CsCdAs (P4/nmm, tetragonal)
functional: GGA-PBEsol
elastic tensor component C33: 23.37 GPa
elastic tensor component C44: 10.23 GPa
isotropic Poisson ratio (VRH): 0.221
polycrystalline P-wave velocity: 2.606 km s⁻¹
polycrystalline shear wave velocity: 1.559 km s⁻¹
Debye temperature from elastic wave velocities: 164.3 K

LaAuZn₂Sn (I4mm, tetragonal)
functional: GGA-PBEsol
elastic tensor component C33: 106.3 GPa
elastic tensor component C44: 31.37 GPa
isotropically averaged Drude plasma energy: 4.824 eV
bare in-plane plasma frequency ω_p,ab: 4.795 eV
intraband plasma energy for polarisation parallel to the c axis: 4.880 eV
mean ρ_0 × λ over crystal directions: 15.21 10⁻¹⁶ Ω m²

BeSnP2 (I-42d)
functional: r²SCAN
elastic tensor component C33: 133.0 GPa
elastic tensor component C44: 67.38 GPa
isotropic Poisson ratio (VRH): 0.217
polycrystalline P-wave velocity: 6.209 km s⁻¹
polycrystalline shear wave velocity: 3.733 km s⁻¹
Debye temperature from elastic wave velocities: 453.8 K

LaCu₂BiO₂S₂ (P4mm, tetragonal)
functional: GGA-PBEsol
elastic tensor component C33: 115.2 GPa
elastic tensor component C44: 34.88 GPa
isotropic Poisson ratio (VRH): 0.312
polycrystalline P-wave velocity: 4.453 km s⁻¹
polycrystalline shear wave velocity: 2.326 km s⁻¹
Debye temperature from elastic wave velocities: 307.9 K

ZrPtSi₂ (R3̄m, rhombohedral)
functional: HSE
elastic tensor component C33: 177.0 GPa
elastic tensor component C44: 72.98 GPa
isotropic Poisson ratio (VRH): 0.328
polycrystalline P-wave velocity: 5.339 km s⁻¹
polycrystalline shear wave velocity: 2.704 km s⁻¹
Debye temperature from elastic wave velocities: 356.2 K

Al₈N₅P₃ (P3m1, trigonal)
functional: GGA-PBEsol
elastic tensor component C33: 232.1 GPa
elastic tensor component C44: 40.83 GPa
isotropic Poisson ratio (VRH): 0.310
Vickers hardness (empirical model): 8.374 GPa
polycrystalline P-wave velocity: 8.352 km s⁻¹
polycrystalline shear wave velocity: 4.383 km s⁻¹

W₃SSe₅ (P3m1, trigonal)
functional: rVV10
elastic tensor component C33: 50.61 GPa
elastic tensor component C44: 9.79 GPa
isotropic Poisson ratio (VRH): 0.268

BaYZn2Ge2 (P-3m1)
functional: GGA-PBEsol
elastic tensor component C33: 83.46 GPa
elastic tensor component C44: 39.78 GPa
isotropically averaged Drude plasma energy: 3.477 eV
bare in-plane plasma frequency ω_p,ab: 4.005 eV
intraband plasma energy for polarisation parallel to the c axis: 2.045 eV
mean ρ_0 × λ over crystal directions: 17.56 10⁻¹⁶ Ω m²